Simulation summary

## TiNi₅Al₄ intermetallic (space group P4/mmm)
LDA results
computed bandgap energy: 0.00 eV